First-principles data

Calculations on SnP in I4mm with PBE yield an electronic density of states near the Fermi level (within about 0.2 eV) of 0.262 states/eV per atom and a mean Fermi velocity ⟨vF⟩ of 13.02 10⁵ m/s.
With PET-OMAD-S (machine-learned potential), we obtain for CoNiGe2 in Pmn21 (+1% biaxial strain in the (001) plane) an energy relative to the unstrained structure of 1.520 meV per atom and a mean biaxial stress (tension positive) of 1.886 GPa.
With PBE, we obtain for Co2 Ni4 Pd1 in R-3m (+2.4% isotropic strain within the (0001) plane) a (0001) out-of-plane strain of -1.480 %.
With LDA, we obtain for Zn2FeSi in Fm-3m (remark: not the ground state) a net spin moment of 0.32 μB per atom.
Calculations on C1 Ti1 in Fm-3m (same cell size and shape as HfC) with PBE (remark: without LO-TO splitting) yield a highest phonon wavenumber at q = 0 (without LO–TO splitting) of 299 cm-1.
Calculations on ZrTiO4 in Cmmm (+3% uniaxial strain along [001], other dimensions held) with LDA yield an energy relative to the unstrained structure of 14.33 meV per atom and a uniaxial stress (tension positive) of 13.41 GPa.
Calculations on Br2 Cd1 Hg1 I2 in P-4m2 (uniaxial [110] strain of -0.5%) with PBE+D3 yield a calculated smallest valence-to-conduction band gap at the same k-point of 1.185 eV.
Experiment gives GaAs (F-43m) a Poisson's ratio of 0.24, a Knoop hardness of 750 kgf/mm² (50 g load), a longitudinal speed of sound of 5.2 km/s (cubic), a transverse speed of sound of 3.35 km/s (single crystal, 300 K, piezoelectrically active shear mode) and a Debye temperature of 344 K (cubic). With LAK, we obtain for zinc blende GaAs in F-43m a Poisson's ratio (Hill) of 0.215, an empirically predicted hardness HV of 7.128 GPa, a polycrystalline P-wave velocity of 5.085 km s⁻¹, a polycrystalline shear wave velocity of 3.063 km s⁻¹ and an elastic Debye temperature θD of 350.2 K.
When unstrained CdS (hawleyite, F-43m) is measured, the refractive index is 2.5 (at 589 nm). When unstrained CdS (zincblende, F-43m) is measured, the electronic permittivity is 5.27. With PBEsol, we obtain for zinc-blende CdS in F-43m (+1.5% uniaxial strain along [001]) (remark: doubtful) an average high-frequency dielectric constant of 6.490 and an isotropically averaged refractive index n(λ → ∞) of 2.547.
As measured, Al2 O5 Si1 (sillimanite, Pnma) has a formation enthalpy of -623.7 kcal/mol, or -3.381 eV/atom (291 K). With PBE+D3, we obtain for Al2 O5 Si1 in C2/c a heat of formation of -2.89 eV/atom.
In experiments on O3 Sc2 (body-centred cubic, Ia-3), the density is 3.864 g/cm³. With PBE, we obtain for O3 Sc2 in R-3c a D_calc of 3.830 g/cm³, a mean distance to the closest neighbouring atom of 2.079 Å, a lattice parameter a of 5.372 Å, a cell parameter along the c axis of 14.35 Å and an average distance from the Sc site to its 6 nearest neighbors of 2.147 Å.
As measured, unstrained K0.5Rb0.5Cl (alloy, rock salt, Fm-3m) has a density of 2.434 g/cm³ (300 K, X-ray density). With PBE, we obtain for Cl2 K1 Rb1 in P4/mmm (uniaxial [001] strain of -0.8%) a lattice parameter a of 3.921 Å, a cell parameter along the c axis of 15.57 Å, a D_calc of 2.713 g/cm³, a mean distance to the closest neighbouring atom of 3.377 Å, a shortest bond length from K to its first coordination sphere of 3.351 Å and a maximum first-shell K–neighbour separation r_max of 3.359 Å.